* 4H-SiC, selenium substitutional on carbon (SeC), 4H, charge state +1, S = 1/2, hexagonal C site, approximately Cs symmetry: r2SCAN on HSE06 geometries net spin on all the C atoms 0.28 electrons, net spin on all the Se atoms 0.02 electrons, net spin on all the Si atoms 0.70 electrons